DFT results

Calculations on ScTiP in P4/nmm, #129 with DFT-r2SCAN yield a scandium 3d density of states at the Fermi energy per eV per scandium atom of 0.89, a titanium 3d density of states at the Fermi energy per eV per titanium atom of 0.88 and a phosphorus 3p density of states at the Fermi energy per eV per phosphorus atom of 0.030.

With DFT-r2SCAN, we obtain for HfZrAs in P-62m a hafnium 5d density of states at the Fermi energy per eV per hafnium atom of 0.69, a zirconium 4d density of states at the Fermi energy per eV per zirconium atom of 0.51, an arsenic 4s density of states at the Fermi energy per eV per arsenic atom of 0.010 and an arsenic 4p density of states at the Fermi energy per eV per arsenic atom of 0.087.

Calculations on Y<sub>4</sub>Si<sub>7</sub> in Pmm2, #25 with DFT-r2SCAN yield an yttrium 4d density of states at the Fermi energy per eV per yttrium atom of 0.49 and a silicon 3p density of states at the Fermi energy per eV per silicon atom of 0.19.

Calculations on Ba3Ag2Ge4 in C2/m with DFT-r2SCAN yield a barium 5d density of states at the Fermi energy per eV per barium atom of 0.61, a silver 4d density of states at the Fermi energy per eV per silver atom of 0.078, a germanium 4s density of states at the Fermi energy per eV per germanium atom of 0.023 and a germanium 4p density of states at the Fermi energy per eV per germanium atom of 0.62.